Crystal	Symmetry	Theory	Remark	Enthalpy of formation [eV atom⁻¹]
CdIn₂CaCl₆	R3, No. 146	MS2	doubtful: it includes the strain energy of another functional's geometry	-1.40